Calculated properties

Formula & Theory & Remark & Share of the projected density of states at the Fermi level (Zr s orbitals) [%] & Share of the projected density of states at the Fermi level (Zr d orbitals) [%] & Share of the projected density of states at the Fermi level (Rh s orbitals) [%] & Share of the projected density of states at the Fermi level (Rh p orbitals) [%] & Share of the projected density of states at the Fermi level (Rh d orbitals) [%] \\
\hline
L12 Rh$_3$Zr & r2SCAN meta-GGA & not checked against measurements & 10 & 20 & 5 & 5 & 61 \\